Simulation summary

Formula & Symmetry & System & Theory & Remark & Result \\
\hline
NbN & P-6m2 & dissolved Cd, rich limits set by the pure elements or spontaneous vacancies, ignoring other compounds & optB86b-vdW on r2SCAN geometries & the same calculation in r2SCAN missed its lab check; a structure wasn't relaxed in its final electronic state; this route is in doubt & activation energy for N-vacancy-mediated diffusion at equilibrium under Nb-rich conditions, referenced to the most stable site 8.61 eV; equilibrium activation energy for diffusion by the N vacancy mechanism, relative to its most stable site (N-rich limit) 16.63 eV \\
titanium(III) nitride (TiN) & #225 & dissolved Ga, chemical potentials bounded by the elemental phases or spontaneous vacancy formation, competing compounds not considered & RPBE on r2SCAN geometries & the same calculation in r2SCAN missed its lab check & activation energy for N-vacancy-mediated diffusion at equilibrium under Ti-rich conditions, referenced to the most stable site 3.90 eV; equilibrium activation energy for diffusion by the N vacancy mechanism, relative to its most stable site (N-rich limit) 9.19 eV \\
TaN & P-6m2 & dissolved Sn, rich limits set by the pure elements or spontaneous vacancies, ignoring other compounds & r2SCAN meta-GGA & this method missed its lab check; may not be converged with the cell's size; this route is in doubt & activation energy for N-vacancy-mediated diffusion at equilibrium under Ta-rich conditions, referenced to the most stable site 10.98 eV; equilibrium activation energy for diffusion by the N vacancy mechanism, relative to its most stable site (N-rich limit) 18.94 eV \\